Q: What does PET-MAD-S 1.6 (machine-learned potential) give for In$_6$PAs$_2$Sb$_3$ in P3m1?
A: The lowest optical phonon frequency at Γ (imaginary shown as negative) is 24.51 cm-1, the direction-averaged lattice contribution to the thermal conductivity at 300 K is 9.483 W/(m K), the basal-plane (⊥ c) lattice thermal conductivity at T = 300 K is 10.12 W/(m K), the lattice thermal conductivity κ$_L$ along c at 300 K is 8.205 W/(m K) and the direction-averaged lattice contribution to the thermal conductivity at 300 K with every element isotopically pure is 9.520 W/(m K).